DFT results

At the r²SCAN+U level, Na₉Fe₄Mo₅O₂₄(PO₄) (R3m) shows a rigidity modulus of 34 GPa and a modulus of elasticity in tension of 88 GPa.
At the r²SCAN level, MgFe₃AlZrO₉ (P3c1) shows a rigidity modulus of 73 GPa and a modulus of elasticity in tension of 194 GPa.
According to r²SCAN, ordered GaAs₀.₇₅P₀.₂₅ (P4̄3m) has a rigidity modulus of 50 GPa and a modulus of elasticity in tension of 123 GPa.
According to r²SCAN+DMFT at 600 K with a fixed double counting, Li₂Ti₅Se₈ (C2/m) (double counting: fixed, bands: r2scan, kelvin: 600) has a DMFT magnetic-ion character of the band-edge states (lesser of the two edge values, 0 if there is no gap or a broad band defines it) of 0.00 %.
At the r²SCAN level, a (100) slab of LiGaGeSiN₄ (I4̄) shows a surface formation energy of 2.90 J/m2.
At the r²SCAN level, Ag₃RhHfO₅ (Cc) shows a volume per atom of 13.9 Å3/atom.
At the r²SCAN level, YVCo₃ (P3m1) shows a net magnetization of 0.00 Bohr magnetons per atom.
At the r²SCAN level, Ti₂RuO (Pmm2) (remark: the magnetic order is undecided) shows a largest local moment of 0.20 Bohr magnetons, a saturation magnetic polarisation J_s of 0.00 T, an absolute value of the spin polarization at E_F of 0.00 % and a magnetic energy difference ΔE = E_other − E_FM (lowest-energy other order) of -2 meV per magnetic atom.